Calculated properties

PBEsol + Landauer transport gives copper at the Σ11 [1-10](332) symmetrical tilt grain boundary in body-centered cubic molybdenum (substituted for Mo, areal solute concentration 4.3 atoms/nm²) (remark: the same calculation in r2SCAN missed its lab check on pure metals' clean boundaries; may not be converged) an impurity-induced excess boundary resistance (resistance × area) of -0.052 fΩ m², a resistance–area product (RA) of 0.834 fΩ m², a ⟨R⟩, average electron reflection probability of 50.9 % and a ballistic Landauer conductance per unit area of 0.6110 ×10¹⁵ S/m². LAK + Landauer transport gives hcp Ru asymmetric 22° GB (10 -9 -1 7)/(5 -11 6 7) with interstitial O (MLIP stability rank 1/136 (rank 1 most stable), solute coverage 0.84 atoms/nm²) (remark: the same calculation in r2SCAN missed its lab check on pure metals' clean boundaries) an impurity-induced excess boundary resistance (resistance × area) of 0.041 fΩ m², a resistance–area product (RA) of 0.705 fΩ m², a ⟨R⟩ for electrons impinging from the (10 -9 -1 7) grain of 52.3 %, a ⟨R⟩ for electrons impinging from the (5 -11 6 7) grain of 53.4 % and a ballistic Landauer conductance per unit area of 0.7503 ×10¹⁵ S/m². PBEsol + Landauer transport predicts that interstitial O at the asymmetric 52.2° grain boundary (3 -4 0)/(2 -11 10) (Σ75) in fcc Cu (site ranked 1 of 96 from the most stable by a learned potential, 1.04 solute atoms per nm²) (remark: the same calculation in r2SCAN missed its lab check on pure metals' clean boundaries; may depend on the cell's size) has an impurity-induced excess boundary resistance (resistance × area) of 0.082 fΩ m², a resistance–area product (RA) of 0.277 fΩ m², a ⟨R⟩, average electron reflection probability of 24.5 % and a ballistic Landauer conductance per unit area of 0.8828 ×10¹⁵ S/m². PBEsol + Landauer transport predicts that N-doped Σ5 (210)[001] symmetric tilt grain boundary in fcc Rh (interstitial site, solute coverage 1.24 atoms/nm²) (remark: the same calculation in r2SCAN missed its lab check on pure metals' clean boundaries; may not be converged) has an impurity-induced excess boundary resistance (resistance × area) of 0.029 fΩ m², a resistance–area product (RA) of 0.347 fΩ m², a ⟨R⟩, average electron reflection probability of 44.8 % and a ballistic Landauer conductance per unit area of 1.291 ×10¹⁵ S/m². r2SCAN + Landauer transport gives Al-site Ru in the Σ5 (310)/[001] symmetric tilt GB of NiAl with the CsCl structure (areal solute density 1.29 atoms/nm²) (remark: this method missed its lab check on pure metals' clean boundaries; may not be converged) an impurity-induced excess boundary resistance (resistance × area) of 0.179 fΩ m², a resistance–area product (RA) of 0.754 fΩ m², a ⟨R⟩, average electron reflection probability of 43.0 % and a ballistic Landauer conductance per unit area of 0.5700 ×10¹⁵ S/m². LDA + Landauer transport predicts that Co_Ru substitution at the Σ3 (111)[1-10] STGB in CsCl-type RuAl (areal solute density 3.24 atoms/nm²) (remark: the same calculation in r2SCAN missed its lab check on pure metals' clean boundaries; the functionals differ widely on the added resistance; what a magnetic solute adds depends strongly on the functional; the functionals differ on the solute's moment; may not be converged; its magnetic state is unsure) has an impurity-induced excess boundary resistance (resistance × area) of -0.3 fΩ m², a resistance–area product (RA) of 1.19 fΩ m², a ⟨R⟩, average electron reflection probability of 62.3 % and a ballistic Landauer conductance per unit area of 0.5226 ×10¹⁵ S/m².